formula & space group & system & theory & remark & result & experiment \\
\hline
Y$_3$LaO$_6$ & R3, #146 & Lu substitutional on La, substituted fraction x = 1/4 & RS-DDH & - & computed largest spacing between adjacent energy levels near the Fermi level 6.460 eV; computed energy separation between the highest filled and lowest empty states 6.460 eV & - \\
LiNbO3-type TiZnO$_3$ & - & Cu substitutional on Zn, substituted fraction x = 1/8 & LDA+U & doubtful & computed largest spacing between adjacent energy levels near the Fermi level 1.555 eV & undoped TiZnO3 (R-3): band gap = 3.1 eV \\
Ta$_2$CuO$_6$ & Imm2, #44 & - & DFT-r2SCAN & doubtful & computed largest spacing between adjacent energy levels near the Fermi level 1.516 eV & Ta2CuO6 (phase not stated): band gap = 2.4 eV (approximate) \\
AlIn$_2$As$_3$ & Pm, #6 & Fe substitutional on Al (site 1 of 2), substituted fraction x = 1/4 & HSE03 & - & computed largest spacing between adjacent energy levels near the Fermi level 0.469 eV; computed energy separation between the highest filled and lowest empty states 0.469 eV; net μ$_{spin}$ per cell 5 μB; maximum local spin moment 3.830 μB & - \\
SnZnCu$_2$S$_4$ & I$\bar{4}$2m, #121 & Cr substitutional on Zn, substituted fraction x = 1/5 & DFT-HSE06 & - & computed largest spacing between adjacent energy levels near the Fermi level 1.044 eV; computed energy separation between the highest filled and lowest empty states 1.044 eV; net μ$_{spin}$ per cell 4 μB; maximum local spin moment 3.471 μB & - \\
HfBi$_2$CaO$_6$ & R3, #146 & - & HSEsol & - & computed largest spacing between adjacent energy levels near the Fermi level 4.189 eV; computed energy separation between the highest filled and lowest empty states 4.189 eV & - \\
AgMgCsS$_2$ & Cmme, #67 & - & HISS & - & computed largest spacing between adjacent energy levels near the Fermi level 3.695 eV; computed energy separation between the highest filled and lowest empty states 3.695 eV & - \\
VBaF$_6$ & R$\bar{3}$m, #166 & In substitutional on vanadium, 12.5% In doping & DFT-r2SCAN & - & computed largest spacing between adjacent energy levels near the Fermi level 2.355 eV; computed energy separation between the highest filled and lowest empty states 0.000 eV & - \\